{"formula": "clean TiN (100) facet", "case": "reaction Mo(C6H6)2 → C12H11Mo* + H* (by C-H scission, on the surface's metal atoms) at a full inhibitor layer of acetic acid (bound by AcOH → C2H3O2* + ½ H2; 5.6 per nm²), surface cell area 1.78 nm², p = 10 Pa", "xc": "transition-state theory on rev-vdW-DF2//r2SCAN+rVV10", "remark": "not checked against measurements; a structure isn't fully relaxed; from a constrained structure, not a true saddle; the final products' energy is unknown; with estimated vibrations", "log10 of the net rate per site in s⁻¹, ignoring competing reactions (150 °C)": -50.5, "log10 of the net rate per site in s⁻¹, ignoring competing reactions (250 °C)": -40.8, "log10 of the net rate per site in s⁻¹, ignoring competing reactions (350 °C)": -34.2}
{"formula": "amorphous Si3N4 with 4.3 NH2 and 4.3 NH per 100 Å² of surface", "case": "reaction [C11H19O2]* + RuO4 → [C11H19O2]O2RuO2* at a full inhibitor layer of 2,2,6,6-tetramethyl-3,5-heptanedione (enol) (bound by Hthd + NH2* → C11H19O2* + NH3; 1.7 per nm²), surface cell area 1.16 nm², p = 10 Pa", "xc": "transition-state theory on r2SCAN+rVV10", "remark": "not checked against measurements; its edge-sharing tetrahedra may be unusually reactive; its electronic state is in doubt; one patch of a glass that a learned potential made; the product can fall back, so it assumes a further step that takes 1 s; the slab has a lower form; with estimated vibrations", "log10 of the net rate per site in s⁻¹, ignoring competing reactions (150 °C)": -6.4, "log10 of the net rate per site in s⁻¹, ignoring competing reactions (250 °C)": -6.2, "log10 of the net rate per site in s⁻¹, ignoring competing reactions (350 °C)": -7.3}
{"formula": "Mo (110), bare", "case": "reaction [C4H9S]* + Hf(NMe2)4 → NMe2* + [C4H9S]Hf(NMe2)3 (Hf(NMe2)4 = tetrakis(dimethylamido)hafnium) at a full inhibitor layer of butanethiol (bound by BuSH → C4H9S* + ½ H2; 5.9 per nm²), surface cell area 1.54 nm², p = 10 Pa", "xc": "transition-state theory on optB88-vdW//r2SCAN+rVV10", "remark": "not checked against measurements; an inhibitor lifts off the surface, over an unknown barrier; from a constrained structure, not a true saddle; the final products' energy is unknown; with estimated vibrations", "log10 of the net rate per site in s⁻¹, ignoring competing reactions (150 °C)": -75.5, "log10 of the net rate per site in s⁻¹, ignoring competing reactions (250 °C)": -62.3, "log10 of the net rate per site in s⁻¹, ignoring competing reactions (350 °C)": -53.2}
{"formula": "Ru (0001), bare", "case": "reaction Ti(NMe2)4 → Ti(NMe2)3* + NMe2* (Ti(NMe2)4 = tetrakis(dimethylamido)titanium) at a full inhibitor layer of aniline (bound by aniline → C6H6N* + ½ H2; 1.9 per nm²), surface cell area 1.57 nm², p = 10 Pa", "xc": "transition-state theory on r2SCAN+rVV10", "remark": "not checked against measurements; from a constrained structure, not a true saddle; the product can fall back, so it assumes a further step that takes 1 s; with estimated vibrations", "log10 of the net rate per site in s⁻¹, ignoring competing reactions (150 °C)": -11.1, "log10 of the net rate per site in s⁻¹, ignoring competing reactions (250 °C)": -12.9, "log10 of the net rate per site in s⁻¹, ignoring competing reactions (350 °C)": -14.0}
{"formula": "amorphous Ta2O5 surface with an OH density of 4.7 nm⁻²", "case": "reaction [C4H9O3P]H* + MoCl5 → [C4H9O3P]MoCl4* + HCl at a full inhibitor layer of butylphosphonic acid (bound by BuPO3H2 + OH* → PC4H10O3* + H2O; 4.7 per nm²), surface cell area 1.27 nm², p = 10 Pa", "xc": "transition-state theory on r2SCAN+rVV10", "remark": "not checked against measurements; an unconfirmed saddle; one patch of a glass that a learned potential made; the slab has a lower form; with estimated vibrations", "log10 of the net rate per site in s⁻¹, ignoring competing reactions (250 °C)": -17.8, "log10 of the net rate per site in s⁻¹, ignoring competing reactions (400 °C)": -13.8, "log10 of the net rate per site in s⁻¹, ignoring competing reactions (550 °C)": -11.3}
{"formula": "amorphous TiO2 surface with an OH density of 4.1 nm⁻²", "case": "reaction [C4H10O3P]H* + HfCl4 → [C4H10O3P]HfCl3* + HCl at a full inhibitor layer of butylphosphonic acid (bound by BuPO3H2 + OH* → PC4H10O3* + H2O; 3.4 per nm²), surface cell area 1.46 nm², p = 10 Pa", "xc": "transition-state theory on HSE06-D3(BJ)//r2SCAN+rVV10", "remark": "not checked against measurements; an unconfirmed saddle; one patch of a glass that a learned potential made; with estimated vibrations", "log10 of the net rate per site in s⁻¹, ignoring competing reactions (150 °C)": 1.9, "log10 of the net rate per site in s⁻¹, ignoring competing reactions (250 °C)": 3.8, "log10 of the net rate per site in s⁻¹, ignoring competing reactions (350 °C)": 4.1}
{"formula": "amorphous SiO2 with 4.1 OH per nm²", "case": "reaction O-[C6H15Si]* + MoCl5 → O-MoCl4* + [C6H15Si]Cl at a full inhibitor layer of (tert-butyl)(dimethylamino)dimethylsilane (bound by SiMe2(tBu)(NMe2) + H* → SiC6H15* + C2H7N; 2.1 per nm²), less one molecule per cell,, 1.45 nm² cell, gas at 10 Pa", "xc": "transition-state theory on HSE06-D3(BJ)//r2SCAN+rVV10", "remark": "not checked against measurements; one patch of a glass that a learned potential made; the slab has a lower form; with estimated vibrations", "log10 of the net rate per site in s⁻¹, ignoring competing reactions (250 °C)": -11.5, "log10 of the net rate per site in s⁻¹, ignoring competing reactions (400 °C)": -9.1, "log10 of the net rate per site in s⁻¹, ignoring competing reactions (550 °C)": -7.6}
{"formula": "Cu (111), bare", "case": "reaction [C2H5O]* + Hf(NEtMe)4 → NEtMe* + [C2H5O]Hf(NEtMe)3 (Hf(NEtMe)4 = tetrakis(ethylmethylamido)hafnium) at a full inhibitor layer of ethanol (bound by EtOH → C2H5O* + ½ H2; 4.7 per nm²), less one molecule per cell,, surface cell area 1.48 nm², p = 10 Pa", "xc": "transition-state theory on rev-vdW-DF2//r2SCAN+rVV10", "remark": "not checked against measurements; with estimated vibrations", "log10 of the net rate per site in s⁻¹, ignoring competing reactions (150 °C)": -9.4, "log10 of the net rate per site in s⁻¹, ignoring competing reactions (250 °C)": -8.5, "log10 of the net rate per site in s⁻¹, ignoring competing reactions (350 °C)": -7.8}
{"formula": "amorphous Al2O3 surface with an OH density of 7.2 nm⁻²", "case": "reaction [CH3S]* + MoO2Cl2 → Cl* + [CH3S]MoO2Cl at a full inhibitor layer of methanethiol (bound by MeSH + OH* → CH3S* + H2O; 4.5 per nm²), less one molecule per cell,, surface cell area 1.11 nm², p = 10 Pa", "xc": "transition-state theory on optB88-vdW//r2SCAN+rVV10", "remark": "not checked against measurements; one patch of a glass that a learned potential made; the slab has a lower form; with estimated vibrations", "log10 of the net rate per site in s⁻¹, ignoring competing reactions (250 °C)": 1.6, "log10 of the net rate per site in s⁻¹, ignoring competing reactions (400 °C)": 0.9, "log10 of the net rate per site in s⁻¹, ignoring competing reactions (550 °C)": 0.5}
{"formula": "amorphous HfO2 surface with an OH density of 6.7 nm⁻²", "case": "reaction OH* + Hthd → thd* + H2O (Hthd = 2,2,6,6-tetramethyl-3,5-heptanedione (enol)), surface cell area 2.39 nm², p = 10 Pa", "xc": "transition-state theory on rev-vdW-DF2//r2SCAN+rVV10", "remark": "this method missed its lab check on sticking probabilities; no saddle was found; one patch of a glass that a learned potential made; other bonds change too; with estimated vibrations", "log10 of the net rate per site in s⁻¹, ignoring competing reactions (150 °C)": 3.8, "log10 of the net rate per site in s⁻¹, ignoring competing reactions (250 °C)": 3.7, "log10 of the net rate per site in s⁻¹, ignoring competing reactions (350 °C)": 3.3, "log10 of the net rate per site in s⁻¹, ignoring competing reactions (450 °C)": 3.0}
{"formula": "bare W(110)", "case": "reaction [S]* + Hf(OtBu)4 → OtBu* + [S]Hf(OtBu)3* (Hf(OtBu)4 = tetrakis(tert-butoxo)hafnium) at a full inhibitor layer of butanethiol (bound by BuSH → C4H9* + S* + ½ H2; 2.7 per nm²), 1.48 nm² cell, gas at 10 Pa", "xc": "transition-state theory on r2SCAN+rVV10", "remark": "not checked against measurements; the product can fall back, so it assumes a further step that takes 1 s; with estimated vibrations", "log10 of the net rate per site in s⁻¹, ignoring competing reactions (150 °C)": -37.9, "log10 of the net rate per site in s⁻¹, ignoring competing reactions (250 °C)": -34.8, "log10 of the net rate per site in s⁻¹, ignoring competing reactions (350 °C)": -32.7}